Computed values

Calculations on the fragmentation of an isolated W(OH)3 molecule into W(OH)2⁻ and OH upon electron attachment with ωB97M-V//ωB97X-D3(BJ) (remark: not checked against measurements; a ground state's spin is unsure) yield a thermodynamic energy threshold E_thr at 0 K of 3.72 eV. Calculations on the gas-phase dissociative ionization e⁻ + Si(nPr)F3 → SiF3 + nPr⁺ (rearranged) + 2 e⁻ with B2GP-PLYP-D3(BJ)//ωB97X-D3(BJ) (remark: not checked against measurements) yield a thermodynamic energy threshold E_thr at 0 K of 11.31 eV. With ωB97M-V//ωB97X-D3(BJ), we obtain for the gas-phase dissociative ionization e⁻ + WCpH2 → WH2⁺ (rearranged) + Cp + 2 e⁻ (remark: not checked against measurements; a ground state's spin is unsure) a thermodynamic energy threshold E_thr at 0 K of 12.64 eV. Calculations on the dipolar dissociation (DD) channel e⁻ + RhOCl2 → Cl⁻ + [RhOCl]⁺ + e⁻ (gas phase) with PBE0-D3(BJ)//ωB97X-D3(BJ) (remark: not checked against measurements; a ground state's spin is unsure) yield a thermodynamic energy threshold E_thr at 0 K of 9.28 eV. With r2SCAN-D4//ωB97X-D3(BJ), we obtain for dissociative ionization of gas-phase CF2CFCF2 by electron impact to give CF2CFCF⁺ + F + 2e⁻ (parent molecule: pentafluoroallyl radical) (remark: not checked against measurements) a thermodynamic energy threshold E_thr at 0 K of 13.29 eV. Calculations on the gas-phase dissociative ionization e⁻ + 4-FC6H4NH2 → C6H6N (SMILES Nc1cc[c]cc1) + F⁺ + 2 e⁻ (parent molecule: 4-fluoroaniline) with CCSD(T)//ωB97X-D3(BJ) yield a thermodynamic energy threshold E_thr at 0 K of 22.72 eV. With CCSD(T)//ωB97X-D3(BJ), we obtain for the loss of O⁻ from RuO(OH)2 on gas-phase electron attachment to leave neutral Ru(OH)2 (remark: not checked against measurements; some of this molecule's thresholds have a large triples correction; a ground state's spin is unsure) a thermodynamic energy threshold E_thr at 0 K of 3.32 eV. Calculations on the gas-phase dissociative electron attachment e⁻ + InMe3(PH3) → InMe2(PH3)⁻ (as loosely held pieces) + CH3 with ωB97M-V//ωB97X-D3(BJ) (remark: not checked against measurements) yield a thermodynamic energy threshold E_thr at 0 K of 1.67 eV. With CCSD(T)//ωB97X-D3(BJ), we obtain for the dipolar dissociation (DD) channel e⁻ + OsOCl2 → Cl⁻ + [OsOCl]⁺ + e⁻ (gas phase) (remark: not checked against measurements; some of this molecule's thresholds have a large triples correction; a ground state's spin is unsure) a thermodynamic energy threshold E_thr at 0 K of 9.53 eV. With r2SCAN-D4//ωB97X-D3(BJ), we obtain for the gas-phase dissociative electron attachment e⁻ + Mo(allyl)3 → Mo(allyl)2⁻ + allyl (remark: not checked against measurements; a ground state's spin is unsure) a thermodynamic energy threshold E_thr at 0 K of 1.70 eV. Calculations on the gas-phase dissociative ionization e⁻ + ZnMe(Me-amd) → ZnMe + Me-amd⁺ (rearranged) + 2 e⁻ (Me-amd: N,N'-dimethylacetamidinato) with r2SCAN-D4//ωB97X-D3(BJ) (remark: not checked against measurements) yield a thermodynamic energy threshold E_thr at 0 K of 11.72 eV. Calculations on the gas-phase dissociative electron attachment e⁻ + HfCl3(NHMe) → HfCl3⁻ + NHMe with B2GP-PLYP-D3(BJ)//ωB97X-D3(BJ) (remark: not checked against measurements) yield a thermodynamic energy threshold E_thr at 0 K of 3.16 eV. Calculations on the dipolar dissociation (DD) channel e⁻ + FeCl2(CO)4 → Cl⁻ + [FeCl(CO)4]⁺ + e⁻ (gas phase) with PBE0-D3(BJ)//ωB97X-D3(BJ) (remark: not checked against measurements; a ground state's spin is unsure) yield a thermodynamic energy threshold E_thr at 0 K of 7.11 eV. With CCSD(T)//ωB97X-D3(BJ), we obtain for the gas-phase dissociative ionization e⁻ + allyl → C2H3 + CH2⁺ + 2 e⁻ (parent molecule: allyl radical) (remark: not checked against measurements) a thermodynamic energy threshold E_thr at 0 K of 15.59 eV. With r2SCAN-D4//ωB97X-D3(BJ), we obtain for the gas-phase dissociative ionization e⁻ + mmp → CH3OCH2C(O)CH3⁺ + CH3 + 2 e⁻ (parent molecule: 1-methoxy-2-methyl-2-propoxyl radical) (remark: not checked against measurements) a thermodynamic energy threshold E_thr at 0 K of 8.79 eV. Calculations on the dipolar dissociation (DD) channel e⁻ + IrHCl3 → H⁻ + [IrCl3]⁺ + e⁻ (gas phase) with r2SCAN-D4//ωB97X-D3(BJ) (remark: not checked against measurements; a ground state's spin is unsure) yield a thermodynamic energy threshold E_thr at 0 K of 11.18 eV. With CCSD(T)//ωB97X-D3(BJ), we obtain for the gas-phase ion-pair formation e⁻ + WOI2 → WI2⁺ + O⁻ + e⁻ (remark: not checked against measurements; some of this molecule's thresholds have a large triples correction) a thermodynamic energy threshold E_thr at 0 K of 13.91 eV. With ωB97M-V//ωB97X-D3(BJ), we obtain for the gas-phase ion-pair formation e⁻ + TiCl3(NEtMe) → TiCl3⁻ + NEtMe⁺ (rearranged) + e⁻ (remark: not checked against measurements; far from the other functionals) a thermodynamic energy threshold E_thr at 0 K of 5.91 eV. With B2GP-PLYP-D3(BJ)//ωB97X-D3(BJ), we obtain for the gas-phase ion-pair formation e⁻ + TeH(SMe) → TeH⁻ + SMe⁺ + e⁻ (remark: not checked against measurements) a thermodynamic energy threshold E_thr at 0 K of 9.21 eV. Calculations on the gas-phase dissociative ionization e⁻ + V(OMe)4 → V(OMe)3⁺ + OCH3 + 2 e⁻ with ωB97M-V//ωB97X-D3(BJ) (remark: not checked against measurements) yield a thermodynamic energy threshold E_thr at 0 K of 10.10 eV. With B2GP-PLYP-D3(BJ)//ωB97X-D3(BJ), we obtain for the electron-induced fragmentation of gas-phase TaH into H⁺, a neutral tantalum atom and 2 outgoing electrons (remark: not checked against measurements; a ground state's spin is unsure; an atom's spin-orbit lowering may be too small) a thermodynamic energy threshold E_thr at 0 K of 15.85 eV. With PBE0-D3(BJ)//ωB97X-D3(BJ), we obtain for the gas-phase dissociative electron attachment e⁻ + ZnEt(iBu) → Zn(iBu)⁻ + C2H5 (remark: not checked against measurements) a thermodynamic energy threshold E_thr at 0 K of 1.99 eV. With PBE0-D3(BJ)//ωB97X-D3(BJ), we obtain for the gas-phase dissociative ionization e⁻ + MoMeCl2 → MoCl2⁺ + CH3 + 2 e⁻ (remark: not checked against measurements) a thermodynamic energy threshold E_thr at 0 K of 11.09 eV. With CCSD(T)//ωB97X-D3(BJ), we obtain for the gas-phase dissociative ionization e⁻ + SiHCl3 → SiCl3 + H⁺ + 2 e⁻ (remark: not checked against measurements) a thermodynamic energy threshold E_thr at 0 K of 17.54 eV. Calculations on electron-impact ion-pair formation from gas-phase SeBr(NH2) yielding SeBr⁺ and NH2⁻ with CCSD(T)//ωB97X-D3(BJ) (remark: not checked against measurements) yield a thermodynamic energy threshold E_thr at 0 K of 10.91 eV. Calculations on the loss of Cl⁻ from ScCl3 on gas-phase electron attachment to leave neutral ScCl2 with B2GP-PLYP-D3(BJ)//ωB97X-D3(BJ) (remark: not checked against measurements) yield a thermodynamic energy threshold E_thr at 0 K of 1.80 eV. Calculations on the gas-phase dissociative electron attachment e⁻ + Ir(MeCp)(C4H6) → Ir(C4H6) + MeCp⁻ (ligand: butadiene) with ωB97M-V//ωB97X-D3(BJ) (remark: not checked against measurements) yield a thermodynamic energy threshold E_thr at 0 K of 3.94 eV. With PBE0-D3(BJ)//ωB97X-D3(BJ), we obtain for the gas-phase dissociative ionization e⁻ + CoCl2(NMe3) → CoCl2⁺ + NMe3 + 2 e⁻ (remark: not checked against measurements) a thermodynamic energy threshold E_thr at 0 K of 11.69 eV. Calculations on the NF⁺ + NF + 2e⁻ channel in electron ionization of gaseous N2F2 (parent molecule: difluorodiazene) with ωB97M-V//ωB97X-D3(BJ) yield a thermodynamic energy threshold E_thr at 0 K of 16.14 eV. Calculations on the gas-phase dissociative ionization e⁻ + SnCl2(PMe3) → SnCl(PMe3) + Cl⁺ + 2 e⁻ with r2SCAN-D4//ωB97X-D3(BJ) (remark: not checked against measurements) yield a thermodynamic energy threshold E_thr at 0 K of 17.03 eV. Calculations on the gas-phase dissociative ionization e⁻ + InMe(dmp) → InMe⁺ + dmp + 2 e⁻ (dmp: 3-dimethylaminopropyl) with r2SCAN-D4//ωB97X-D3(BJ) (remark: not checked against measurements) yield a thermodynamic energy threshold E_thr at 0 K of 8.75 eV. Calculations on the gas-phase dissociative electron attachment e⁻ + NiCp(allyl) → NiCp⁻ + allyl with r2SCAN-D4//ωB97X-D3(BJ) (remark: not checked against measurements; a ground state's spin is unsure) yield a thermodynamic energy threshold E_thr at 0 K of 2.60 eV.